DFT results

Calculations on the (010) aeschynite-type DyCrWO6 surface with r²SCAN+U yield a surface energy per unit area of 1.44 J/m^2.

With DFT-PBEsol, we obtain for the (100) surface of LaScCo2C2 in P-4m2 (no spin) a surface energy per unit area of 2.01 J/m^2.

With DFT (r2SCAN), we obtain for the (10-14) surface of CaNbO3 in R3c a surface energy per unit area of 1.24 J/m^2.

With DFT (r2SCAN), we obtain for the (110) surface of LiFe4N4 in I4/m a surface energy per unit area of 1.08 J/m^2.

Calculations on the (011) Er3Ni4Ge4 surface in Immm (spin-restricted) with DFT (r2SCAN) yield a surface energy per unit area of 1.64 J/m^2.

Calculations on the (001) surface of Mn4Tl3As4 in I4/mmm with DFT (r2SCAN) yield a surface energy per unit area of 0.11 J/m^2.

With DFT (r2SCAN), we obtain for the (213) RaCdO2 surface in I4/mcm (remark: perhaps lowered by a distortion) a surface energy per unit area of 0.65 J/m^2.

Calculations on the (110) surface of Tl2BaGeTe4 in P-421c with DFT (r2SCAN) (remark: may be polar) yield a surface energy per unit area of 0.32 J/m^2.

With DFT (r2SCAN), we obtain for the (102) LiCuP2N4 surface in I-4 (remark: may be polar) a surface energy per unit area of 2.13 J/m^2.

With DFT (r2SCAN), we obtain for the (112) surface of VFeP in Pnma a surface energy per unit area of 2.08 J/m^2.

With DFT (r2SCAN), we obtain for the (11-26) surface of NiAl2GeO6 in R3 a surface energy per unit area of 1.93 J/m^2.

Calculations on the (001) LaFe2Ge2 surface in I4/mmm with DFT (r2SCAN) yield a surface energy per unit area of 1.33 J/m^2.

With DFT-PBEsol, we obtain for the (01-13) Nb4V3Mn11 surface in P-3m1 a surface energy per unit area of 3.20 J/m^2.

With DFT (r2SCAN), we obtain for the (10-10) α-beryllium monoxide surface a surface energy per unit area of 1.57 J/m^2.

Calculations on the (121) TaNb4Ni4P4 surface in I4/m (spin-restricted) with DFT (r2SCAN) yield a surface energy per unit area of 2.30 J/m^2.

Calculations on a (10-1)-oriented surface of CoMnO3(OH) in Pm with r²SCAN+rVV10 yield a surface energy per unit area of 1.29 J/m^2.